With r²SCAN, we obtain for Pd9Ag2Au (space group P4/mmm, no. 123) a normalized volume derivative of the magnetic moment, (V/M)(dM/dV) of 14.8 and a K of 163 GPa.